Simulation summary

* HfZrO4 (I41/a, tetragonal), (110) face, 7.2 Å film: DFT (PBE) electron affinity 2.34 eV